Calculated properties

Task: estimate the PET-OMat-S (machine-learned potential) result for LaYPd2 [Fm-3m].
Answer: longitudinal speed of sound in a polycrystal 3.615 km/s, transverse speed of sound in a polycrystal 1.552 km/s and elastic Debye temperature 182.3 K

Task: estimate the PET-MAD-S 1.6 (machine-learned potential) result for AlB2-type VB2 [P6/mmm] (+3% shear strain between [0001] and [1-100]).
Answer: lowest optical phonon at the zone centre (negative if imaginary) 433.2 cm⁻¹